{"formula": "Al3InNPAs2", "sg": "Amm2", "xc": "TM", "calculated bandgap energy [eV]": 0.00}
{"formula": "ZrO2", "sg": "P4_2/nmc", "case": "+2% biaxial strain in the (100) plane, other dimensions held", "xc": "r²SCAN", "average distance from each atom to its closest neighbor [Å]": 2.076, "minimum first-shell coordination distance d_min of Zr [Å]": 2.070, "longest Zr bond length in the first coordination shell [Å]": 2.089}